Simulation summary

Formula  Method  Calculated direct band gap [eV]  Bandgap calculated with spin–orbit coupling (SOC) [eV]
fluorite EuF2  DFT-HSE06  2.51  2.40